Computed values

## TbAl3Cl12 in P3_112, (10-10) surface plane, top layer 2 Cl, then 2 Cl (out of TbCl2), 2 Al, 2 Cl, 2 Cl, 2 Cl and Tb2Cl6, from the bulk band edges
HSE06 results
remark: 4f levels left out
ionisation energy: 9.33 eV

## Ni3Mo2O8(SeO3) in P-1, (100) surface plane, top layer O, then Ni, O, O and MoO, from the bulk band edges
r²SCAN+U results
ionisation energy: 6.68 eV

## PbTi2O6 in C2/m, (001) surface plane, top layer O, then Pb, from the bulk band edges
HSE06 results
ionisation energy: 7.91 eV

## LiBaSb in P6_3/mmc, (10-10) surface plane, top layer a half-occupied layer of Ba, then LiSb, from the bulk band edges
HSE06 results
ionisation energy: 3.01 eV

## BiSc2IrO8 in Cmmm, (100) surface plane, top layer O, then O, from the bulk band edges
r2SCAN results
ionisation energy: 6.71 eV

## C6H8CdN10O4 in C2/c, (11-1) surface plane, top layer H (out of NH), then H (out of CH), N (out of ON), Cd, O (out of ON), C (out of CH), CO, N (out of NH) and NH2, from the bulk band edges
HSE06 results
ionisation energy: 7.20 eV

## C12H24MgO2 in P-1, (111) surface plane, top layer H (out of H6C3), then H, H2C (out of H8C5), H6C4 (out of H8C5), H, H5C3 (out of H6C3) and HO, from the bulk band edges
HSE06 results
ionisation energy: 4.27 eV

## Sr3Fe2WO9 in C2/m, (110) surface plane, top layer a half-occupied layer of Fe, then O (out of SrO3), a half-occupied layer of Fe, SrO2 (out of SrO3), a half-occupied layer of Fe and SrO, from the bulk band edges
HSE06 results
ionisation energy: 4.94 eV

## Ni4TiGeO8 in F-43m, (100) surface plane, top layer a half-occupied layer of Ni2O4, then Ti, from the bulk band edges
r²SCAN+U results
ionisation energy: 7.44 eV

## SrCaVF6 in P-31c, (10-12) surface plane, top layer 2 F, then F, from the bulk band edges
r²SCAN+U results
ionisation energy: 3.87 eV

## AuInSe2 in I-42m, (001) surface plane, top layer Au, then 2 Se, from the bulk band edges
r²SCAN+rVV10 results
ionisation energy: 6.02 eV

## Ca3Ge2P4 in P2_1/c, (010) surface plane, top layer Ca2P, then P, from the bulk band edges
HSE06 results
ionisation energy: 4.64 eV